Relaxed structures from a DFT study of these cases:
- HfCl4 adsorbed on a full inhibitor layer of butylphosphonic acid (bound by BuPO3H2 + OH* → PC4H10O3* + H2O; 1.4 per nm²) on amorphous WO3 with 4.1 OH per nm² (a model of tungsten's native oxide)
- the reaction [C4H9O3P]H* + HfCl4 → [C4H9O3P]HfCl3* + HCl at a full inhibitor layer of butylphosphonic acid (bound by BuPO3H2 + OH* → PC4H10O3* + H2O; 1.4 per nm²) on amorphous WO3 with 4.1 OH per nm² (a model of tungsten's native oxide)
- the reaction O-H* + HfCl4 → O-HfCl3* + HCl at a full inhibitor layer of butylphosphonic acid (bound by BuPO3H2 + OH* → PC4H10O3* + H2O; 1.4 per nm²) on amorphous WO3 with 4.1 OH per nm² (a model of tungsten's native oxide)
- HfCl4 adsorbed on a full inhibitor layer of butylphosphonic acid (bound by BuPO3H2 + OH* → PC4H10O3* + H2O; 1.4 per nm²), less one molecule per cell, on amorphous WO3 with 4.1 OH per nm² (a model of tungsten's native oxide)
- the reaction [C4H9O3P]H* + HfCl4 → [C4H9O3P]HfCl3* + HCl at a full inhibitor layer of butylphosphonic acid (bound by BuPO3H2 + OH* → PC4H10O3* + H2O; 1.4 per nm²), less one molecule per cell, on amorphous WO3 with 4.1 OH per nm² (a model of tungsten's native oxide)
- the reaction O-H* + HfCl4 → O-HfCl3* + HCl at a full inhibitor layer of butylphosphonic acid (bound by BuPO3H2 + OH* → PC4H10O3* + H2O; 1.4 per nm²), less one molecule per cell, on amorphous WO3 with 4.1 OH per nm² (a model of tungsten's native oxide)

They can include metastable forms and reference structures, such as a clean host or a free molecule. Learned potentials proposed many of the starting structures, and made any amorphous part.

A slab (C8Cl4H24HfO79P2W24), relaxed in r2SCAN+rVV10 with the first 41 atoms held:
142
Lattice="13 0 0 -6.5 11.2583 0 0 0 27.5" pbc="T T F"
O 9.265 6.312 6
O 4.03 7.802 6.834
O 5.083 1.396 6.901
O 6.802 7.093 6.995
W 8.525 6.497 7.505
O 9.619 2.319 7.848
W 5.19 7.299 7.954
O -4.59 11.031 8.09
O 8.461 4.839 8.161
O -3.351 7.589 8.39
W 5.209 1.922 8.495
O -0.436 8.037 8.541
O 4.078 3.421 8.591
O 6.772 2.964 8.651
O 0 2.267 8.779
O 4.562 5.848 8.786
O 1.914 5.646 9.039
W 8.707 3.062 9.056
O 5.324 8.605 9.173
O 6.236 0.538 9.312
O -2.498 9.727 9.434
O 3.776 1.086 9.534
O 7.17 6.813 9.628
W -1.751 8.041 9.59
W 3.143 4.679 9.686
W -3.952 10.958 9.659
O -5.116 9.355 10.006
O -2.032 6.262 10.066
O 8.383 1.628 10.191
O 9.856 3.882 10.182
O 2.038 3.284 10.321
W 0.402 2.379 10.407
O 1.269 0.734 10.642
W 6.707 8.163 10.662
O -0.513 4.042 10.75
W 7.045 0.512 11.014
O 11.819 1.503 11.228
O 2.555 7.682 11.188
O 1.342 10.29 11.179
O 3.686 5.254 11.291
O -0.996 8.367 11.286
O 5.696 9.851 11.313
W -1.936 4.957 11.429
O 5.27 7.313 11.624
O 5.403 0.172 11.759
O -3.48 10.404 11.77
O 9.237 5.732 11.983
O 7.754 7.906 12.188
W 5.09 11.235 12.198
W 3.566 7.024 12.38
O 3.28 1.712 12.53
O 7.221 1.754 12.493
O -1.016 6.084 12.452
O 3.425 10.939 12.707
O 0.644 2.655 12.777
O 10.567 3.714 12.766
W 3.881 0.178 12.931
W -0.805 8.168 13.23
W 8.738 6.791 13.345
O -2.707 7.731 13.285
O 2.261 6.046 13.437
O 1.029 8.791 13.36
O 3.606 8.47 13.548
O 12.537 0.006 13.666
O -1.38 9.743 13.691
O 4.569 5.849 14.005
O 7.221 5.955 13.987
O 5.296 0.985 14.219
W 2.339 9.811 14.242
O 7.955 0.074 14.282
W 6.803 1.938 14.316
O 2.642 3.512 14.377
O 6.109 3.524 14.352
O 8.666 2.905 14.519
W 0.768 3.122 14.462
O 9.703 5.474 14.519
O -3.751 10.976 14.477
W 10.225 3.73 14.641
O -0.788 4.051 14.611
O -0.595 7.338 14.826
O 10.939 1.841 14.93
O -4.644 8.186 14.869
W 3.032 5.254 15.014
O 3.981 10.488 15.249
O 0.464 1.677 15.454
W 6.07 5.58 15.474
H -0.84 6.686 15.589
W -4.604 9.817 15.593
W 11.758 0.416 15.706
O 1.266 4.604 15.834
O 1.847 9.199 15.872
O 6.724 10.396 16.04
O 4.395 4.76 16.143
O 2.61 6.727 16.051
H 1.763 7.186 16.132
O 7.069 1.62 16.2
O 5.975 7.136 16.161
H 0.536 5.136 16.258
O 10.4 3.985 16.549
O 7.171 4.739 16.537
H 2.455 9.215 16.722
O -0.851 5.851 16.79
O -3.67 9.731 17.007
H 4.554 1.291 17.072
H 8.815 6.421 17.26
O 11.398 0.694 17.384
H 2.097 1.365 17.41
H 7.533 3.714 17.544
P -1.704 4.847 17.525
P 7.479 1.526 17.702
H -2.908 7.517 17.785
O 8.71 0.662 17.881
C 4.756 1.533 18.121
C -3.61 6.755 18.13
Cl 3.617 9.074 18.065
H 4.866 2.623 18.172
O 7.742 2.964 18.205
O -0.711 3.849 18.207
H -0.466 11.035 18.346
C 2.262 1.677 18.446
C 6.063 0.852 18.545
H 2.271 2.771 18.456
C -2.817 5.573 18.702
H 6.701 6.154 18.736
H 8.013 8.278 18.737
H -1.155 3.202 18.814
H 3.509 0.009 18.985
C 3.568 1.102 18.974
H 1.406 1.338 19.032
H 9.53 4.766 19.048
Hf 10.244 0.032 19.197
C 8.441 7.366 19.162
H 6.256 0.973 19.616
H -2.208 5.889 19.555
C 7.309 6.445 19.595
H 3.727 1.419 20.009
Cl 10.509 2.293 20.045
H -3.978 7.686 20.035
H 7.675 5.534 20.075
Cl 5.836 10.595 20.063
H 6.656 6.951 20.307
Cl 2.227 10.682 20.876

A slab (C8Cl3H23HfO79P2W24), relaxed in r2SCAN+rVV10 with the first 41 atoms held:
140
Lattice="13 0 0 -6.5 11.2583 0 0 0 27.5" pbc="T T F"
O 9.265 6.312 6
O 4.03 7.802 6.834
O 5.083 1.396 6.901
O 6.802 7.093 6.995
W 8.525 6.497 7.505
O 9.619 2.319 7.848
W 5.19 7.299 7.954
O -4.59 11.031 8.09
O 8.461 4.839 8.161
O -3.351 7.589 8.39
W 5.209 1.922 8.495
O -0.436 8.037 8.541
O 4.078 3.421 8.591
O 6.772 2.964 8.651
O 0 2.267 8.779
O 4.562 5.848 8.786
O 1.914 5.646 9.039
W 8.707 3.062 9.056
O 5.324 8.605 9.173
O 6.236 0.538 9.312
O -2.498 9.727 9.434
O 3.776 1.086 9.534
O 7.17 6.813 9.628
W -1.751 8.041 9.59
W 3.143 4.679 9.686
W -3.952 10.958 9.659
O -5.116 9.355 10.006
O -2.032 6.262 10.066
O 8.383 1.628 10.191
O 9.856 3.882 10.182
O 2.038 3.284 10.321
W 0.402 2.379 10.407
O 1.269 0.734 10.642
W 6.707 8.163 10.662
O -0.513 4.042 10.75
W 7.045 0.512 11.014
O 11.819 1.503 11.228
O 2.555 7.682 11.188
O 1.342 10.29 11.179
O 3.686 5.254 11.291
O -0.996 8.367 11.286
O 5.697 9.838 11.317
W -1.936 4.959 11.426
O 5.268 7.311 11.632
O 5.399 0.192 11.76
O -3.481 10.402 11.774
O 9.236 5.718 11.992
O 7.752 7.902 12.191
W 5.11 11.237 12.205
W 3.568 7.035 12.385
O 7.262 1.726 12.505
O -1.018 6.086 12.452
O 3.267 1.7 12.565
O 3.452 10.994 12.675
O 0.643 2.679 12.789
O 10.565 3.708 12.768
W 3.883 0.165 12.942
W -0.768 8.175 13.224
W 8.742 6.796 13.34
O -2.72 7.719 13.306
O 1.006 8.773 13.303
O 2.283 6.058 13.476
O 3.591 8.473 13.561
O -1.392 9.735 13.684
O 6.059 11.243 13.696
O 4.593 5.839 14.025
O 7.233 5.945 14.013
O 5.314 0.977 14.214
W 6.829 1.914 14.308
O 6.149 3.507 14.326
O 7.962 0.048 14.38
O 2.643 3.516 14.416
W 2.307 9.747 14.352
W 0.784 3.144 14.471
O 9.701 5.456 14.54
O -3.727 10.958 14.505
O 8.689 2.865 14.557
W 10.235 3.731 14.636
O -0.797 4.054 14.634
O -0.594 7.345 14.828
O 10.963 1.812 14.879
O -4.67 8.184 14.882
W 3.058 5.282 15.054
O 3.996 10.469 15.282
O 0.489 1.693 15.458
W 6.09 5.532 15.482
H -0.865 6.709 15.568
W -4.594 9.803 15.614
W 11.776 0.408 15.656
O 1.259 4.675 15.819
O 1.801 9.065 15.843
O 4.431 4.677 16.131
O 2.773 6.728 16.132
O 6.744 10.407 16.073
O 6.993 1.651 16.233
H 0.538 5.218 16.235
O 5.974 7.069 16.21
H 2.206 7.537 16.166
O 10.41 3.911 16.574
O 7.188 4.681 16.559
O -0.902 5.839 16.83
O -3.673 9.683 17.038
H 4.526 1.327 17.128
O 11.412 0.75 17.358
H 8.816 6.313 17.353
H 2.046 1.4 17.502
H 7.543 3.753 17.532
P -1.696 4.781 17.536
P 7.421 1.569 17.702
O 8.676 0.684 17.827
H -2.915 7.402 17.902
C 4.731 1.555 18.179
H 4.836 2.644 18.242
O 7.75 2.978 18.226
O -0.646 3.804 18.182
C -3.61 6.627 18.231
H -0.483 11.06 18.384
C 2.243 1.701 18.535
C 6.046 0.876 18.589
H 2.267 2.794 18.554
Cl 4.527 9.204 18.648
H -0.989 3.068 18.729
C -2.798 5.439 18.768
H 6.667 6.078 18.76
H 8.038 8.148 18.881
H 3.49 0.012 19.013
Hf 10.185 0.084 18.986
C 3.552 1.104 19.033
H 1.396 1.374 19.142
H 9.559 4.62 19.105
C 8.436 7.209 19.275
H -2.177 5.748 19.615
C 7.277 6.291 19.64
H 6.25 0.997 19.657
H 3.726 1.393 20.074
H 7.617 5.339 20.053
H -3.992 7.471 20.173
Cl 11.416 1.664 20.27
H 6.632 6.76 20.385
Cl 2.21 10.85 20.759

A slab (C4Cl4H15HfO77PW24), relaxed in r2SCAN+rVV10 with the first 41 atoms held:
126
Lattice="13 0 0 -6.5 11.2583 0 0 0 27.5" pbc="T T F"
O 9.265 6.312 6
O 4.03 7.802 6.834
O 5.083 1.396 6.901
O 6.802 7.093 6.995
W 8.525 6.497 7.505
O 9.619 2.319 7.848
W 5.19 7.299 7.954
O -4.59 11.031 8.09
O 8.461 4.839 8.161
O -3.351 7.589 8.39
W 5.209 1.922 8.495
O -0.436 8.037 8.541
O 4.078 3.421 8.591
O 6.772 2.964 8.651
O 0 2.267 8.779
O 4.562 5.848 8.786
O 1.914 5.646 9.039
W 8.707 3.062 9.056
O 5.324 8.605 9.173
O 6.236 0.538 9.312
O -2.498 9.727 9.434
O 3.776 1.086 9.534
O 7.17 6.813 9.628
W -1.751 8.041 9.59
W 3.143 4.679 9.686
W -3.952 10.958 9.659
O -5.116 9.355 10.006
O -2.032 6.262 10.066
O 8.383 1.628 10.191
O 9.856 3.882 10.182
O 2.038 3.284 10.321
W 0.402 2.379 10.407
O 1.269 0.734 10.642
W 6.707 8.163 10.662
O -0.513 4.042 10.75
W 7.045 0.512 11.014
O 11.819 1.503 11.228
O 2.555 7.682 11.188
O 1.342 10.29 11.179
O 3.686 5.254 11.291
O -0.996 8.367 11.286
O 5.68 9.83 11.314
W -1.931 4.962 11.421
O 5.264 7.306 11.639
O 5.383 0.179 11.741
O -3.493 10.384 11.763
O 9.246 5.721 11.983
O 7.741 7.876 12.197
W 5.093 11.234 12.197
O -1.007 6.091 12.446
W 3.569 7.043 12.383
O 7.278 1.646 12.538
O 3.255 1.683 12.568
O 10.589 3.7 12.745
O 3.438 11.001 12.685
O 0.622 2.664 12.774
W 3.88 0.147 12.928
W -0.728 8.168 13.207
W 8.767 6.789 13.346
O -2.707 7.705 13.314
O 1.017 8.769 13.311
O 2.302 6.061 13.499
O 3.589 8.469 13.568
O -1.385 9.711 13.667
O 6.052 11.236 13.68
O 7.244 5.883 14.018
O 4.601 5.842 14.067
O 5.288 0.935 14.232
W 6.791 1.881 14.35
O 6.104 3.484 14.319
O 2.613 3.531 14.379
W 2.331 9.758 14.407
O 7.95 0.039 14.467
O 8.676 2.875 14.459
W 0.767 3.124 14.457
O 9.712 5.446 14.52
O -3.733 10.913 14.482
W 10.224 3.699 14.601
O -0.795 4.052 14.644
O -0.553 7.316 14.83
O 10.961 1.805 14.851
O -4.675 8.138 14.88
W 3.008 5.267 15.085
O 3.975 10.458 15.316
O 0.507 1.667 15.438
W 6.046 5.492 15.402
H -0.915 6.66 15.462
W 11.795 0.401 15.644
W -4.599 9.773 15.601
O 1.782 9.021 15.85
O 1.257 4.606 15.885
O 6.728 10.363 16.035
O 4.39 4.658 16.125
O 7.042 1.844 16.237
O 2.714 6.705 16.163
O 6.05 6.976 16.221
H 2.139 7.511 16.2
H 0.527 5.129 16.319
O 10.308 3.885 16.537
H 7.134 3.536 16.627
O 7.086 4.523 16.591
H 7.7 1.37 16.77
O -0.883 5.642 17.013
O -3.687 9.66 17.024
O 11.538 0.815 17.314
H 8.692 6.345 17.272
P -1.881 4.696 17.594
H -3 7.376 17.851
C -3.745 6.64 18.163
O -1.129 3.506 18.396
H -0.163 3.576 18.496
Cl 9.115 1.773 18.713
C -3.028 5.411 18.736
H 7.889 8.181 18.726
H 6.592 6.015 18.78
H 9.276 4.616 19.017
Cl 0.802 1.495 19.201
C 8.307 7.278 19.178
Hf 11.401 1.338 19.421
H -2.453 5.673 19.631
C 7.173 6.37 19.633
H -4.112 7.616 20.043
Cl 4.725 10.385 20.082
H 7.536 5.496 20.179
H 6.497 6.908 20.298
Cl 11.203 2.535 21.421

A slab (C4Cl4H15HfO77PW24), relaxed in r2SCAN+rVV10 with the first 41 atoms held:
126
Lattice="13 0 0 -6.5 11.2583 0 0 0 27.5" pbc="T T F"
O 9.265 6.312 6
O 4.03 7.802 6.834
O 5.083 1.396 6.901
O 6.802 7.093 6.995
W 8.525 6.497 7.505
O 9.619 2.319 7.848
W 5.19 7.299 7.954
O -4.59 11.031 8.09
O 8.461 4.839 8.161
O -3.351 7.589 8.39
W 5.209 1.922 8.495
O -0.436 8.037 8.541
O 4.078 3.421 8.591
O 6.772 2.964 8.651
O 0 2.267 8.779
O 4.562 5.848 8.786
O 1.914 5.646 9.039
W 8.707 3.062 9.056
O 5.324 8.605 9.173
O 6.236 0.538 9.312
O -2.498 9.727 9.434
O 3.776 1.086 9.534
O 7.17 6.813 9.628
W -1.751 8.041 9.59
W 3.143 4.679 9.686
W -3.952 10.958 9.659
O -5.116 9.355 10.006
O -2.032 6.262 10.066
O 8.383 1.628 10.191
O 9.856 3.882 10.182
O 2.038 3.284 10.321
W 0.402 2.379 10.407
O 1.269 0.734 10.642
W 6.707 8.163 10.662
O -0.513 4.042 10.75
W 7.045 0.512 11.014
O 11.819 1.503 11.228
O 2.555 7.682 11.188
O 1.342 10.29 11.179
O 3.686 5.254 11.291
O -0.996 8.367 11.286
O 5.688 9.828 11.339
W -1.932 4.96 11.426
O 5.264 7.299 11.631
O 5.384 0.188 11.743
O -3.492 10.39 11.767
O 9.24 5.716 11.987
O 7.733 7.878 12.2
W 5.083 11.239 12.203
O -1.013 6.092 12.448
W 3.573 7.044 12.379
O 7.295 1.645 12.536
O 3.255 1.69 12.566
O 3.425 11.006 12.688
O 0.64 2.657 12.803
O 10.591 3.708 12.766
W 3.88 0.155 12.93
W -0.746 8.18 13.215
W 8.766 6.795 13.341
O -2.72 7.729 13.278
O 1.017 8.79 13.291
O 2.321 6.05 13.498
O 3.596 8.474 13.558
O 12.515 0.021 13.697
O -1.388 9.73 13.678
O 7.252 5.892 14.027
O 4.623 5.846 14.073
O 5.29 0.956 14.221
W 6.797 1.895 14.34
O 6.12 3.5 14.315
O 2.636 3.504 14.425
W 2.311 9.754 14.375
O 7.944 0.045 14.487
O 8.683 2.905 14.487
W 0.778 3.117 14.485
O 9.723 5.474 14.528
O -3.729 10.924 14.493
W 10.232 3.73 14.632
O -0.792 4.033 14.642
O -0.593 7.344 14.813
O -4.664 8.145 14.883
O 10.932 1.821 14.966
W 3.034 5.26 15.084
O 3.983 10.458 15.299
W 6.061 5.497 15.416
O 0.479 1.672 15.482
H -0.857 6.706 15.561
W -4.598 9.777 15.604
W 11.767 0.399 15.693
O 1.253 4.66 15.829
O 1.798 8.994 15.82
O 6.729 10.374 16.023
O 4.415 4.652 16.132
O 7.025 1.861 16.233
H 0.53 5.209 16.244
O 2.759 6.698 16.171
O 6.069 6.978 16.242
H 2.189 7.51 16.184
H 7.158 3.537 16.619
O 10.376 3.949 16.567
O 7.112 4.524 16.597
H 7.555 1.208 16.721
O -0.89 5.841 16.796
O -3.708 9.668 17.044
O 11.448 0.666 17.408
H 8.81 6.224 17.428
P -1.671 4.776 17.51
H -2.917 7.359 17.873
O -0.607 3.771 18.074
Cl 2.064 11.203 18.184
C -3.578 6.582 18.263
H -0.919 3.067 18.684
C -2.716 5.425 18.791
Cl 5.439 9.22 18.818
H 8.056 8.077 18.917
H 6.812 5.889 18.979
H 9.673 4.602 19.174
C 8.514 7.178 19.335
Hf 4.156 11.099 19.273
H -2.064 5.764 19.602
C 7.422 6.234 19.817
H -3.874 7.514 20.179
Cl 11.618 1.784 20.26
H 7.83 5.354 20.319
H 6.762 6.734 20.526
Cl 3.27 10.36 21.3

A slab (C4Cl4H15HfO77PW24), relaxed in r2SCAN+rVV10 with the first 41 atoms held:
126
Lattice="13 0 0 -6.5 11.2583 0 0 0 27.5" pbc="T T F"
O 9.265 6.312 6
O 4.03 7.802 6.834
O 5.083 1.396 6.901
O 6.802 7.093 6.995
W 8.525 6.497 7.505
O 9.619 2.319 7.848
W 5.19 7.299 7.954
O -4.59 11.031 8.09
O 8.461 4.839 8.161
O -3.351 7.589 8.39
W 5.209 1.922 8.495
O -0.436 8.037 8.541
O 4.078 3.421 8.591
O 6.772 2.964 8.651
O 0 2.267 8.779
O 4.562 5.848 8.786
O 1.914 5.646 9.039
W 8.707 3.062 9.056
O 5.324 8.605 9.173
O 6.236 0.538 9.312
O -2.498 9.727 9.434
O 3.776 1.086 9.534
O 7.17 6.813 9.628
W -1.751 8.041 9.59
W 3.143 4.679 9.686
W -3.952 10.958 9.659
O -5.116 9.355 10.006
O -2.032 6.262 10.066
O 8.383 1.628 10.191
O 9.856 3.882 10.182
O 2.038 3.284 10.321
W 0.402 2.379 10.407
O 1.269 0.734 10.642
W 6.707 8.163 10.662
O -0.513 4.042 10.75
W 7.045 0.512 11.014
O 11.819 1.503 11.228
O 2.555 7.682 11.188
O 1.342 10.29 11.179
O 3.686 5.254 11.291
O -0.996 8.367 11.286
O 5.68 9.829 11.315
W -1.931 4.962 11.421
O 5.263 7.305 11.638
O 5.383 0.179 11.742
O -3.493 10.385 11.763
O 9.246 5.72 11.981
O 7.74 7.875 12.197
W 5.091 11.234 12.197
O -1.007 6.091 12.447
W 3.569 7.043 12.382
O 7.279 1.646 12.537
O 3.256 1.684 12.568
O 10.589 3.699 12.746
O 3.436 11.001 12.685
O 0.623 2.664 12.775
W 3.881 0.148 12.928
W -0.732 8.169 13.209
W 8.767 6.788 13.346
O -2.708 7.707 13.307
O 1.016 8.77 13.31
O 2.302 6.059 13.499
O 3.588 8.469 13.568
O -1.385 9.712 13.668
O 6.049 11.24 13.679
O 7.244 5.883 14.016
O 4.602 5.841 14.067
O 5.288 0.936 14.232
W 6.792 1.882 14.349
O 6.104 3.484 14.321
O 2.616 3.529 14.382
W 2.327 9.757 14.404
O 7.95 0.04 14.467
O 8.676 2.878 14.461
W 0.769 3.123 14.457
O 9.713 5.449 14.518
O -3.731 10.915 14.482
W 10.225 3.701 14.602
O -0.794 4.049 14.644
O -0.559 7.32 14.831
O 10.958 1.808 14.862
O -4.67 8.137 14.879
W 3.008 5.267 15.085
O 3.974 10.458 15.315
O 0.507 1.665 15.437
W 6.047 5.493 15.402
H -0.906 6.669 15.48
W 11.794 0.399 15.645
W -4.597 9.772 15.6
O 1.782 9.022 15.849
O 1.256 4.607 15.883
O 6.728 10.359 16.029
O 4.39 4.661 16.127
O 7.043 1.845 16.237
O 2.712 6.706 16.16
O 6.052 6.978 16.22
H 2.14 7.515 16.194
H 0.525 5.134 16.311
O 10.308 3.899 16.538
H 7.139 3.538 16.627
O 7.088 4.525 16.59
H 7.697 1.361 16.764
O -0.88 5.661 16.996
O -3.689 9.659 17.025
O 11.544 0.804 17.318
H 8.7 6.339 17.293
P -1.868 4.707 17.586
H -2.994 7.381 17.856
C -3.73 6.641 18.177
O -1.096 3.513 18.361
H -0.138 3.619 18.491
Cl 9.145 1.79 18.73
C -2.998 5.42 18.747
H 6.615 6.015 18.784
H 7.914 8.186 18.755
H 9.316 4.622 19.046
Cl 0.831 1.485 19.175
C 8.326 7.276 19.198
Hf 11.434 1.346 19.42
H -2.408 5.691 19.63
C 7.187 6.37 19.643
H -4.092 7.603 20.067
Cl 4.751 10.404 20.114
H 7.543 5.496 20.193
H 6.503 6.909 20.3
Cl 11.27 2.581 21.402

A slab (C4Cl4H15HfO77PW24), relaxed in r2SCAN+rVV10 with the first 41 atoms held:
126
Lattice="13 0 0 -6.5 11.2583 0 0 0 27.5" pbc="T T F"
O 9.265 6.312 6
O 4.03 7.802 6.834
O 5.083 1.396 6.901
O 6.802 7.093 6.995
W 8.525 6.497 7.505
O 9.619 2.319 7.848
W 5.19 7.299 7.954
O -4.59 11.031 8.09
O 8.461 4.839 8.161
O -3.351 7.589 8.39
W 5.209 1.922 8.495
O -0.436 8.037 8.541
O 4.078 3.421 8.591
O 6.772 2.964 8.651
O 0 2.267 8.779
O 4.562 5.848 8.786
O 1.914 5.646 9.039
W 8.707 3.062 9.056
O 5.324 8.605 9.173
O 6.236 0.538 9.312
O -2.498 9.727 9.434
O 3.776 1.086 9.534
O 7.17 6.813 9.628
W -1.751 8.041 9.59
W 3.143 4.679 9.686
W -3.952 10.958 9.659
O -5.116 9.355 10.006
O -2.032 6.262 10.066
O 8.383 1.628 10.191
O 9.856 3.882 10.182
O 2.038 3.284 10.321
W 0.402 2.379 10.407
O 1.269 0.734 10.642
W 6.707 8.163 10.662
O -0.513 4.042 10.75
W 7.045 0.512 11.014
O 11.819 1.503 11.228
O 2.555 7.682 11.188
O 1.342 10.29 11.179
O 3.686 5.254 11.291
O -0.996 8.367 11.286
O 5.659 9.836 11.301
W -1.926 4.966 11.418
O 5.262 7.302 11.635
O 5.388 0.166 11.747
O -3.492 10.371 11.763
O 9.246 5.727 11.968
O 7.736 7.867 12.195
W 5.09 11.234 12.201
O -1 6.093 12.439
W 3.57 7.045 12.382
O 7.259 1.671 12.529
O 3.255 1.662 12.584
O 0.667 2.648 12.722
O 10.565 3.7 12.726
O 3.427 10.993 12.737
W 3.88 0.124 12.934
W -0.704 8.175 13.211
W 8.787 6.783 13.344
O -2.7 7.709 13.296
O 1.041 8.813 13.322
O 2.261 6.139 13.527
O 3.627 8.502 13.532
O 6.085 11.221 13.638
O -1.376 9.707 13.69
O 7.238 5.864 13.996
O 4.549 5.888 14.098
O 5.288 0.941 14.22
W 6.773 1.907 14.34
O 2.626 3.605 14.338
W 2.397 9.828 14.337
W 0.796 3.115 14.408
O 6.066 3.501 14.361
O 7.937 0.059 14.453
O 8.659 2.887 14.477
O 9.714 5.441 14.508
O -3.725 10.899 14.497
W 10.231 3.678 14.584
O -0.759 4.043 14.567
O 10.989 1.824 14.767
O -0.55 7.295 14.793
O -4.683 8.137 14.866
W 2.905 5.343 15.129
O 3.985 10.522 15.32
O 0.54 1.655 15.397
W 6.018 5.545 15.364
H -0.843 6.629 15.484
W -4.621 9.765 15.6
W 11.816 0.463 15.681
O 1.938 9.059 15.826
O 1.256 4.503 15.917
O 6.715 10.38 16.047
O 6.099 7.047 16.149
O 7 1.809 16.239
O 4.325 4.827 16.209
O 2.391 6.662 16.25
H 0.507 5.029 16.341
O 10.375 3.856 16.514
O 6.993 4.562 16.616
H 7.362 1.038 16.69
H 7.024 3.584 16.674
O -0.845 5.68 16.786
O -3.735 9.638 17.038
O 11.539 0.989 17.285
H 8.74 6.076 17.374
P -1.69 4.661 17.497
Cl -0.463 8.931 17.566
H -2.985 7.261 17.671
Hf 1.687 7.994 17.68
H 4.304 5.83 17.879
H -1.055 2.64 18.003
C -3.617 6.508 18.146
O -0.777 3.567 18.16
Cl 4.29 6.888 18.637
C -2.727 5.402 18.726
H 7.889 7.922 18.711
Cl 2.795 9.79 18.71
H 9.685 4.6 19.182
C 8.511 7.174 19.21
H 7.043 5.582 19.28
Cl 1.05 6.426 19.324
H -2.05 5.797 19.492
H -3.849 7.724 19.908
C 7.621 6.2 19.971
H 8.2 5.534 20.614
H 6.916 6.732 20.61

A slab (C4Cl3H14HfO77PW24), relaxed in r2SCAN+rVV10 with the first 41 atoms held:
124
Lattice="13 0 0 -6.5 11.2583 0 0 0 27.5" pbc="T T F"
O 9.265 6.312 6
O 4.03 7.802 6.834
O 5.083 1.396 6.901
O 6.802 7.093 6.995
W 8.525 6.497 7.505
O 9.619 2.319 7.848
W 5.19 7.299 7.954
O -4.59 11.031 8.09
O 8.461 4.839 8.161
O -3.351 7.589 8.39
W 5.209 1.922 8.495
O -0.436 8.037 8.541
O 4.078 3.421 8.591
O 6.772 2.964 8.651
O 0 2.267 8.779
O 4.562 5.848 8.786
O 1.914 5.646 9.039
W 8.707 3.062 9.056
O 5.324 8.605 9.173
O 6.236 0.538 9.312
O -2.498 9.727 9.434
O 3.776 1.086 9.534
O 7.17 6.813 9.628
W -1.751 8.041 9.59
W 3.143 4.679 9.686
W -3.952 10.958 9.659
O -5.116 9.355 10.006
O -2.032 6.262 10.066
O 8.383 1.628 10.191
O 9.856 3.882 10.182
O 2.038 3.284 10.321
W 0.402 2.379 10.407
O 1.269 0.734 10.642
W 6.707 8.163 10.662
O -0.513 4.042 10.75
W 7.045 0.512 11.014
O 11.819 1.503 11.228
O 2.555 7.682 11.188
O 1.342 10.29 11.179
O 3.686 5.254 11.291
O -0.996 8.367 11.286
O 5.666 9.839 11.303
W -1.927 4.965 11.42
O 5.263 7.306 11.635
O 5.39 0.172 11.745
O -3.49 10.377 11.762
O 9.242 5.73 11.985
O 7.738 7.871 12.198
W 5.09 11.234 12.205
O -1.007 6.094 12.447
W 3.568 7.04 12.38
O 3.26 1.681 12.54
O 7.269 1.676 12.522
O 0.651 2.642 12.733
O 10.567 3.703 12.732
O 3.43 10.978 12.736
W 3.875 0.148 12.923
W -0.718 8.184 13.215
O -2.705 7.714 13.316
O 1.031 8.807 13.326
W 8.776 6.791 13.355
O 2.293 6.071 13.479
O 3.598 8.485 13.555
O -1.383 9.722 13.68
O 6.076 11.213 13.651
O 4.59 5.896 14.095
O 7.243 5.91 14.056
O 5.284 0.964 14.208
W 6.782 1.916 14.327
O 2.632 3.541 14.33
O 6.103 3.518 14.332
O 7.936 0.057 14.44
W 0.787 3.109 14.418
W 2.384 9.818 14.353
O 8.672 2.885 14.485
O 9.717 5.445 14.519
O -3.742 10.94 14.48
W 10.237 3.69 14.592
O -0.764 4.048 14.579
O 10.985 1.818 14.774
O -0.552 7.331 14.824
O -4.687 8.172 14.873
W 2.977 5.275 15.081
O 3.965 10.509 15.328
O 0.524 1.657 15.413
W 6.025 5.532 15.424
H -0.848 6.649 15.487
W -4.621 9.802 15.596
W 11.799 0.458 15.69
O 1.867 9.072 15.845
O 1.275 4.525 15.876
O 4.37 4.691 16.132
O 6.711 10.392 16.066
O 7 1.815 16.23
O 2.528 6.654 16.161
H 0.536 5.045 16.318
O 6.033 7.007 16.262
O 10.397 3.869 16.522
O 7.054 4.541 16.617
H 7.351 1.038 16.678
H 7.105 3.562 16.659
O -0.808 5.686 16.843
O -3.705 9.685 17.017
O 11.513 0.986 17.292
H 8.826 6.199 17.284
P -1.685 4.672 17.522
Hf 1.861 7.883 17.627
H -2.893 7.33 17.725
H -1.08 2.646 18.042
C -3.579 6.578 18.121
Cl -0.222 8.873 18.067
O -0.806 3.57 18.218
Cl 3.579 9.176 18.489
C -2.759 5.426 18.716
H 8.013 8.085 18.665
H 6.826 5.869 18.888
H 9.603 4.636 19.123
Cl 1.776 6.097 19.146
C 8.493 7.229 19.146
H -2.114 5.782 19.528
C 7.419 6.301 19.697
H -3.904 7.64 19.963
H 7.842 5.479 20.279
H 6.739 6.843 20.355
